Crystal  Space group  System  Theory  Result
AuAg5  P4/mmm  (110) face, 4.1-Å-thick slab  HSE06  D(E) averaged from about 0.2 eV below to about 0.2 eV above EF 0.207 states/eV per atom
TiAlCoCu2  Cmcm  -  PBEsol  D(E) averaged from about 0.4 eV below to about 0.4 eV above EF 0.450 states/eV per atom; electron spin polarization in an energy window around EF 2.23 %; largest on-site spin moment 0.735 Bohr magnetons; E_mix (ref. Ti2CoCu2 and Al2CoCu2, both I4/mmm) -93.75 meV atom⁻¹
zircon-type YVO4  -  point defect C_O, 1/24 substitution  HSE06  lattice constant a 7.146 Å; unit-cell edge length c 6.299 Å; mean shortest interatomic distance from the doping site 1.860 Å; change in cell volume per atom 1.234 %
Rb3RhH6  Fm-3m  point defect Sr_Rb (6-fold site), 1/12 substitution  PBEsol  substitutional energy 0.7 eV
AgCuGa2Se4  I-4  -  SevenNet-0 (machine-learned potential)  atomic volume 24 Å3/atom
RhPoAt  C2/m  sheet, 2 layers  rVV10  electron affinity 4.3 eV
PdAl2  Fm-3m  -  PBEsol  D(E) averaged from about 0.2 eV below to about 0.2 eV above EF 0.383 states/eV per atom; average band velocity magnitude at EF 10.64 10⁵ m/s
InGa2Te2Se  Cm  isolated sheet, 1-layer slab  r2SCAN+D3(BJ)  hole effective mass mh* harmonically averaged over directions 0.481 m₀